the aqueous oxidation of the Si-Si bond of Si(SiH3)2(OH)-SiH3 (a cluster model of silicon) by HO2⁻, 1 further explicit water, etchant at 1 mol/L, multistep oxidation by r2SCAN-D4/SMD//B3LYP-D4 (remark: this method missed its lab check; with so few waters the separated reactants lie too high, so the etchant seems too reactive) => relative Gibbs energy of the pre-reactive complex (25 °C, separated reactants as zero) -22.0 kJ/mol, relative Gibbs energy of TS1 (Si-O formation, 25 °C, separated reactants taken as zero) 10.0 kJ/mol, ΔG(INT) vs. separated reactants (adduct, 25 °C) -8.3 kJ/mol, product-complex free energy at 25 °C, referenced to the free reactants -530.9 kJ/mol
aqueous cleavage of the Ti-N bond of Ti(NH2)3-NHTi(NH2)3 (a cluster model of a nitrogen-rich nitride of Ti) by HO2⁻ (keeping its O-O bond), microsolvated by 3 additional H2O, c(etchant) = 1 mol/L, direct path without an adduct by PBE0-D3(BJ)/SMD//B3LYP-D4 (remark: this method missed its lab check; includes the metal's uptake of water; the metal may hold too few waters; forms with a further bridge, which can be much lower, were left out) => relative Gibbs energy of the pre-reactive complex (25 °C, separated reactants as zero) -263.9 kJ/mol, Gibbs energy of activation Δ‡G at 25 °C referenced to the separated reactants (Ti–O bond making, Ti–N bond breaking) -233.0 kJ/mol, product-complex free energy at 25 °C, referenced to the free reactants -308.5 kJ/mol
aqueous oxidation of the Si-Si bond of SiH2(OH)-SiH2PH2 (a cluster model of phosphorus-doped silicon) by peracetic acid, stepwise oxidation mechanism, 3 additional explicit waters, etchant concentration 1 mol/L by ωB97M-V/C-PCM//B3LYP-D4 (remark: this method missed its lab check) => relative Gibbs energy of the pre-reactive complex (25 °C, separated reactants as zero) 20.3 kJ/mol, ΔG(INT) vs. separated reactants (adduct, 25 °C) 82.0 kJ/mol, Gibbs free energy change from the free reactants to the second transition state (Si–O bond forms as the Si–Si and O–O bonds break) at 25 °C 92.0 kJ/mol, product-complex free energy at 25 °C, referenced to the free reactants -523.6 kJ/mol
aqueous-phase scission of the Si-C linkage by HF in the Si(OH)3-CH3 cluster representing a low-κ SiCOH dielectric, extra explicit waters: 3, etchant: 1 M, mechanism: associative by ωB97M-V/SMD//B3LYP-D4 (remark: this method missed its lab check) => relative Gibbs energy of the pre-reactive complex (25 °C, separated reactants as zero) 21.0 kJ/mol, first transition-state free energy with respect to infinitely separated reactants (silicon–fluorine bond formation and hydrogen transfer, 25 °C) 74.8 kJ/mol, ΔG(INT) vs. separated reactants (adduct, 25 °C) 68.3 kJ/mol, G(TS2) − ΣG(isolated reactants) for Si–C breaking with 2 H transfers at 25 °C 161.0 kJ/mol, product-complex free energy at 25 °C, referenced to the free reactants -87.5 kJ/mol